First-principles data

[B3LYP-D4/C-PCM with 12 explicit outer waters] aqueous [Ga(C5H7NO4)(H2O)3]⁺ ion, octahedral, singlet, ligand bound by 1 amine N and 2 carboxyl O; ligand, in any protonation state: L-glutamate: mean gallium–carboxyl oxygen bond length = 1.982 Å, average Ga–N(amine) bond length = 2.060 Å, mean Ga–O(H2O) bond length = 2.013 Å, number of H-bonds donated by the solute to the outer waters = 6, number of H-bonds accepted from outer-shell waters = 5
[RPBE//rev-vdW-DF2] the reaction AlCl2* → AlCl* + Cl* on Al/Cu-terminated η2-CuAl(001) (axes b < c < a): activation barrier relative to the adsorbed reactant = 0.23 eV